DFT results

trigonal Zn3BeS4 (space group P3m1, #156)
functional: PBE
hole conductivity effective mass (directional harmonic mean): 0.496 m_e
Voigt–Reuss–Hill shear modulus: 37.70 GPa
modulus of elasticity (Hill average): 97.89 GPa
C11: 130.6 GPa
C12: 58.31 GPa

tetragonal CoBiS3 (space group P4mm, #99)
functional: PET-OMat-S (machine-learned potential)
remark: doubtful: it relaxed to a cell whose proportions differ from the given one's by over 8%
V/N: 20.4 Å^3/atom